Computed values

| compound | space group | system | functional | work function φ [eV] |
|---|---|---|---|---|
| (331) intermetallic V2WOs surface | #225 | - | DFT-r2SCAN | 4.35 |
| TlCu2Te3 (thallium copper telluride) | #9 | (010) surface | r2SCAN+rVV10 | 5.19 |
| (110) intermetallic Sc2NiAg surface | #123 | ISPIN = 1 | DFT-r2SCAN | 3.47 |
| (112) intermetallic LaPdIn2 surface | #63 | - | DFT (LDA) | 3.94 |
| (111) A15 AuNb3 surface | - | - | r2SCAN+rVV10 | 4.04 |
| AgPd3S4 | Pm-3n | (100) surface | DFT-r2SCAN | 5.63 |
| (001) intermetallic PrEu2 surface | #139 | - | DFT-r2SCAN | 2.71 |
| (10-11) intermetallic HfNi3 surface | #166 | ISPIN = 1 | r2SCAN+rVV10 | 4.68 |
| (121) intermetallic ZrVW surface | #74 | - | DFT-r2SCAN | 3.77 |
| (111) intermetallic Nb3Ru4Zn surface | #123 | - | DFT-r2SCAN | 4.08 |
| Sr3Pd2P3 (strontium palladium phosphide) | #63 | (130) surface | DFT-r2SCAN | 3.12 |
| (52-70) intermetallic TcFe12 surface | #148 | - | DFT-r2SCAN | 4.85 |